AgCuS (space group Cmcm), carriers: electrons / HSE06 with spin-orbit coupling where it matters / average electron effective mass 0.59 m₀
orthorhombic PtI2 (space group Pnma, No. 62) / r2SCAN+D4 / average electron effective mass 0.86 m₀
tetragonal AgHg2AsCl2 (space group I-42d, No. 122) / r2SCAN+D4 / average electron effective mass 0.20 m₀
rhombohedral HfNI (space group R-3m, No. 166) / r2SCAN / average electron effective mass 0.90 m₀
trigonal Si3AsP2Cl3 (space group P31m, No. 157) / r2SCAN / average electron effective mass 0.34 m₀
β-SbO2 (space group C2/c, No. 15) / r2SCAN / average electron effective mass 0.82 m₀
Co2Si-type Sr2Ge / r2SCAN+rVV10 / average electron effective mass 0.29 m₀
rhombohedral KZn4P3 (space group R-3m, No. 166) / r2SCAN / average electron effective mass 0.35 m₀
trigonal Tl2TeO3 (space group P3, No. 143) / r2SCAN / average electron effective mass 0.73 m₀
orthorhombic K2AuBi (space group Cmcm, No. 63) / r2SCAN+rVV10 / average electron effective mass 0.36 m₀
Hg2AsCl (space group P2/m) / r2SCAN+D4 / average electron effective mass 0.10 m₀
monoclinic RbSbO2 (space group C2/c, No. 15) / r2SCAN / average electron effective mass 1.04 m₀